With r²SCAN, we obtain for substitutional vanadium on the silicon site in β-CSi (N↑ − N↓ equivalent to 1 μB at q = 0 and 2 μB at q = -1) (remark: one charge would lose its carrier to a band) a total mass-weighted distortion ΔQ (0/-1) of 0.56 amu^½ Å and a maximum ionic displacement between the 0 and -1 charge states of 0.05 angstrom.